Simulation summary

Crystal  Symmetry  System  Functional  Remark  Result
OH-terminated amorphous Al2O3 (7.2 OH nm⁻²)  -  MoO2Cl2 adsorbed on a full inhibitor layer of acetylacetone (enol) (bound by Hacac + OH* → C5H7O2* + H2O; 3.6 per nm²), less one molecule per cell,, lateral cell area: 1.11 nm²  r2SCAN+rVV10  it binds more strongly between the inhibitors; one patch of a glass that a learned potential made; the slab has a lower form  shortest distance from the molecule's O to the surface's H 2.24 Å; height of the precursor's Mo above the undisturbed layer's top heavy atom 0.5 Å; net Bader charge of the adsorbed molecule -0.01 e
oxygen interstitial in low-density a-InGaZnO4 with a density of 5.24 g cm⁻³  -  peroxide-type site, coordination in charge state 0: O_a (Ga 1.94 Å, Ga 1.97 Å), O_b (Zn 1.97 Å, In 2.34 Å)  hybrid DFT (HSE06)  a learned potential made the glass; not checked against measurements, and a related check on crystals missed; the RPA puts such levels lower in energy; one site in one model; includes a lasting rearrangement of the glass  transition level below conduction band (0/-2) 0.89 eV
Mo(CO)* → Mo* + CO* step on silicon-terminated Mo5Si3(110)  -  -  harmonic transition-state theory on RPBE//rev-vdW-DF2  -  log10 of the forward rate constant in s⁻¹ (200 °C) -0.9; log10 of the forward rate constant in s⁻¹ (300 °C) 1.6; log10 of the forward rate constant in s⁻¹ (400 °C) 3.4; log10 of the backward rate constant in s⁻¹ (300 °C, per site at unit coverages) 6.2
Pt2Si  I4/mmm  randomly placed Pt atoms on Si sites, 18% of Si sites, equivalent to 6.1 per 100 total lattice sites  r2SCAN on PBEsol geometries  even the perfect host changes shape in PBEsol, so it may not keep this structure; a cell changed shape, which a film might not allow  rough share of the projected density of states at the Fermi level (on Si) 4 %; rough share of the projected density of states at the Fermi level (on Pt) 96 %
gadolinium- and silicon-doped Pca2_1 Hf0.5Zr0.5O2 with the two dopants on 12.5% and 6.25% of the cation sites respectively and 3.12% of the O sites vacant for charge compensation  -  fully relaxed, single Hf13Zr13Gd4Si2O62 SQS  r2SCAN+rVV10  a more distorted form of the stress-free polar phase is lower  effective coordination number of Gd 6.9; mean bond length of Gd 2.319 Å; effective coordination number of Hf 6.3; mean bond length of Hf 2.116 Å; effective coordination number of Zr 6.4; mean bond length of Zr 2.135 Å
Cr–Cs pair (neutral atoms, isolated)  -  unrestricted formalism, lowest electronic state obtained  scalar-relativistic Hartree-Fock  unlike r2SCAN's  net number of unpaired spins (1.3 Å apart) 5; net number of unpaired spins (1.4 Å apart) 5; net number of unpaired spins (1.5 Å apart) 5; net number of unpaired spins (1.6 Å apart) 5
vacancy-compensated Be-doped Pca2₁ HfO2, Be on 3.12% of cation sites and vacancies on 1.56% of O sites  -  (001) layer biaxially strained by +2%, one Hf31BeO63 quasirandom cell, no configurational averaging  r2SCAN+rVV10  not checked against measurements  mean static permittivity (at fixed strain) 23.2; static permittivity normal to the film (at fixed strain) 23.7; mean optical permittivity 4.64; static permittivity along the long axis a (at fixed strain) 19.7; static permittivity along b (at fixed strain) 26.1; static permittivity along the polar axis c (at fixed strain) 23.7
a-In–Ga–Zn–O with cation ratio In:Ga:Zn = 1:3:2  -  O atom (bonded to 2 Ga and 2 Zn; 3.59 Å from the defect) at an O vacancy (charge +2; the missing O was bonded to 1 In and 3 Ga; nearest metals Ga at 2.2 Å, In at 2.3 Å, Ga at 2.5 Å, Ga at 2.6 Å and Ga at 3.0 Å)  LAK on r2SCAN geometries  such values missed their lab check; a learned potential made the glass  quadrupole coupling C_Q of ¹⁷O 3.59 MHz
interstitial oxygen close to the interface of o-HfO2(100) with amorphous SiO2  -  6.2 Å inside a-SiO2 from interface 2, Si coordination number 2 (q = 0) and 2 (q = -2)  HISS  one site in one model; shallow levels aren't counted; its depth differs with its charge  stable charge with the Fermi level at the VBM of orthorhombic HfO2 0.00 e; stable charge with the Fermi level at the CBM of orthorhombic HfO2 -2 e
clean Ge(001)-2×1  -  reaction SiHCl3(g) → SiCl3* + H* (dissociative adsorption) at the two atoms of one dimer (bare Ge and bare Ge), 2.56 nm² cell  RPBE//r2SCAN+rVV10  r2SCAN+rVV10 missed its lab check on barriers  activation barrier (from the adsorbed state) 0.40 eV; transition-state energy (relative to the separated reactants) 0.79 eV; reverse barrier 1.51 eV; overall barrier (largest rise from any state to a later one) 0.79 eV
NH2- and NH-covered beta-phase Si3N4(0001) (6.0 and 6.0 per nm², respectively)  -  adsorbed product of the step N-H* + MgCp2 → N-Mg(C5H5)* + CpH, surface coverage 0.67 nm⁻²  r2SCAN on r2SCAN+rVV10 geometries  the product may have lower forms  shift of the vacuum level by the adsorbate (relative to the adsorbate-free surface) 0.76 eV
gaseous N2H⁻  -  singlet, in loosely held pieces, anion of: diazenyl radical  ωB97X-D3(BJ)  -  zero-point energy 0.166 eV
Sr3Al2Sn2  Immm  r²SCAN geometry, a < b < c setting  LAK + Boltzmann transport with a constant mean free path  the same calculation in r2SCAN missed its lab check; a component's sign depends on the scattering that is assumed; so anisotropic that a polycrystal's value can lie far from the mean  ordinary weak-field Hall coefficient at 295 K (negative if electron-like) (field along a) -4.20 ×10⁻¹⁰ m³/C; ordinary weak-field Hall coefficient at 295 K (negative if electron-like) (field along b) -0.844 ×10⁻¹⁰ m³/C; ordinary weak-field Hall coefficient at 295 K (negative if electron-like) (field along c) 0.673 ×10⁻¹⁰ m³/C; ordinary weak-field Hall coefficient at 295 K (negative if electron-like) (averaged over directions) -1.46 ×10⁻¹⁰ m³/C
L12 MgAg3  Pm-3m  (111) top surface, current along [10-1], single crystal with fully diffuse surfaces  r2SCAN + a Boltzmann size-effect model  not checked against measurements; its bulk resistivity comes from a calculation that missed its lab check  thin-film resistivity at 295 K (5 nm thick) 10.5 μΩ cm; thin-film resistivity at 295 K (10 nm thick) 6.94 μΩ cm; thin-film resistivity at 295 K (20 nm thick) 5.01 μΩ cm
wurtzite InN  P63mc  interstitial Cu  DD-RSH-CAM  a lower state may be missing; a charge may not be stable; this method missed its lab check  highest stable charge 2 e
gaseous SbCl2(SMe)⁻  -  doublet, anion of: dichloro(methanethiolato)antimony  ωB97X-D3(BJ)  -  shortest Sb-Cl distance (center to ligand) 2.574 Å; longest Sb-Cl distance (center to ligand) 2.616 Å; Sb-S distance 2.415 Å; Cl-Sb-Cl angle 175 degrees; smallest Cl-Sb-S angle 82 degrees; largest Cl-Sb-S angle 93 degrees